DFT results

crystal & symmetry & case & method & remark & result \\
\hline
rhombohedral Ni3RuLa2 & R-3m & Y_La defect, substitution level 1/8 & HISS+SOC & - & near-Fermi-level density of states (DOS, window half-width ≈ 0.4 eV) 0.513 states/eV per atom \\
rock-salt indium(III) arsenide & - & V_In⁰ defect, 32-atom host supercell & PBEsol & - & near-Fermi-level density of states (DOS, window half-width ≈ 0.4 eV) 0.563 states/eV per atom \\
MoAs2 & C2/m & Ca substituting for Mo, 25% Ca & PBEsol & - & near-Fermi-level density of states (DOS, window half-width ≈ 0.4 eV) 0.327 states/eV per atom \\
hexagonal NiMg5 & P-62m & Ca_Mg defect (next to 10 Mg and 2 Ni), substitution level 1/30 & sX-LDA & - & near-Fermi-level density of states (DOS, window half-width ≈ 0.4 eV) 0.354 states/eV per atom \\
Pt & I4/mmm & - & rMS-RPBEl & - & near-Fermi-level density of states (DOS, window half-width ≈ 0.4 eV) 1.047 states/eV per atom \\
tetragonal Cu3Au12Mn & P4/mmm & - & PBEsol & doubtful & near-Fermi-level density of states (DOS, window half-width ≈ 0.4 eV) 0.364 states/eV per atom \\
La4BiTe7 & P-4m2 & neutral La vacancy (next to 9 Te), 24-atom cell & r²SCAN & - & near-Fermi-level density of states (DOS, window half-width ≈ 0.4 eV) 0.369 states/eV per atom \\
orthorhombic RuTaB & Pmma & Hf_Ta defect (11-fold site), substitution level 1/12 & LDA & doubtful: the cells may differ in a second way, such as a distortion that only some of them made, so their differences needn't come from the stated change & near-Fermi-level density of states (DOS, window half-width ≈ 0.4 eV) 0.467 states/eV per atom \\
Fe4RhNi3 & Pmma & Pd substituting for Ni (site 3 of 3), 1 in 12 & r²SCAN & - & near-Fermi-level density of states (DOS, window half-width ≈ 0.4 eV) 0.744 states/eV per atom; spin polarisation in the vicinity of the Fermi level -56.65 %; M_tot per cell 56.2 μ_B; maximum spin magnetic moment on a single atom 3.023 μ_B \\
orthorhombic CuAg5 & Amm2 & Li_Cu defect, substitution level 1/6 & vdW-DF3-opt2 & - & near-Fermi-level density of states (DOS, window half-width ≈ 0.4 eV) 0.280 states/eV per atom \\
monoclinic ordered Sc3AsTe1.5Se0.5 & C2/m & Se_As⁰ defect, 36-atom host supercell & OFR2 & - & near-Fermi-level density of states (DOS, window half-width ≈ 0.4 eV) 0.539 states/eV per atom \\
rhombohedral Mo3Zr3N4 & R32 & - & r²SCAN & - & near-Fermi-level density of states (DOS, window half-width ≈ 0.4 eV) 0.474 states/eV per atom \\
hexagonal Sn3ZnZr5 & P63/mcm & - & PBEsol & - & near-Fermi-level density of states (DOS, window half-width ≈ 0.4 eV) 0.714 states/eV per atom \\
Ca2Pt7ZnP3 & I-4m2 & neutral P vacancy (4-fold site), 26-atom cell & r²SCAN & - & near-Fermi-level density of states (DOS, window half-width ≈ 0.4 eV) 0.319 states/eV per atom \\
hexagonal Cu3Au & P63/mmc & Ag_Cu defect, substitution level 1/18 & PBEsol & - & near-Fermi-level density of states (DOS, window half-width ≈ 0.4 eV) 0.325 states/eV per atom \\
rhombohedral ordered Hf0.875Ti0.125C & R-3m & - & r²SCAN & - & near-Fermi-level density of states (DOS, window half-width ≈ 0.4 eV) 0.129 states/eV per atom \\
monoclinic CoRh2Ir8 & C2/m & - & HSE06 & - & near-Fermi-level density of states (DOS, window half-width ≈ 0.4 eV) 0.731 states/eV per atom; spin polarisation in the vicinity of the Fermi level 1.69 %; maximum spin magnetic moment on a single atom 2.347 μ_B \\
monoclinic AgPt2Mo9 & P2/m & Ag_Pt⁰ defect, 24-atom host supercell & MS-B86bl & - & near-Fermi-level density of states (DOS, window half-width ≈ 0.4 eV) 0.729 states/eV per atom \\
trigonal Cu2YAs2 & P-3m1 & V_Y⁰ defect, 30-atom host supercell & PBEsol & - & near-Fermi-level density of states (DOS, window half-width ≈ 0.4 eV) 0.515 states/eV per atom \\
B1 indium(III) phosphide & - & Au_In defect, substitution level 1/27 & HSE06 & doubtful & near-Fermi-level density of states (DOS, window half-width ≈ 0.4 eV) 0.327 states/eV per atom \\
tetragonal W7Ti & P4/mmm & Hf_Ti defect, substitution level 1/4 & GAM & - & near-Fermi-level density of states (DOS, window half-width ≈ 0.4 eV) 0.441 states/eV per atom \\
Nb5MoC3N3 & P3m1 & - & mBEEF & - & near-Fermi-level density of states (DOS, window half-width ≈ 0.4 eV) 0.367 states/eV per atom \\
tetragonal Sn3CuPd12 & P4/mmm & - & HSEsol & - & near-Fermi-level density of states (DOS, window half-width ≈ 0.4 eV) 0.472 states/eV per atom \\
hexagonal La5Sb3Br & P63/mcm & Sb_Br⁰ defect, 36-atom host supercell & r²SCAN & - & near-Fermi-level density of states (DOS, window half-width ≈ 0.4 eV) 0.747 states/eV per atom \\